{"compound": "reaction Ru(chd)(CO)3* → Ru(cyclo[CH2CHCHCHCHCH])(CO)3* + H* on Al-terminated RuAl(100) precovered with 1.9 CH3CH(CH2)CH3 per nm²", "system": "1.61 nm² cell, chd: 1,3-cyclohexadiene", "method": "rev-vdW-DF2", "remark": "this method missed its lab check on clean surfaces' barriers; any barrier to entering the layer is left out", "transition-state energy relative to the gas-phase reactant [eV]": -0.31}